KS2Sb (space group #15) by r2SCAN → density 3.13 g/cm³, energy above competing phases -30 meV/atom, cohesive energy 3.20 eV/atom [expt.: density 3.19 g/cm³ (direct density measurement)]
SrMo2O2(P2O7)2 (space group P21/c) by r2SCAN+U → largest atomic moment 0.44 μB, magnetisation 0.00 T, lead of parallel spins over the best other order -4 meV per magnetic atom
cobalt aluminum boride (Co6AlB6) (space group #65) by r2SCAN → volume 8.1 Å³/atom
magnesium cadmium arsenide (Mg2CdAs2) (space group #6) by r2SCAN+rVV10 → shear modulus 18 GPa, Young's modulus 49 GPa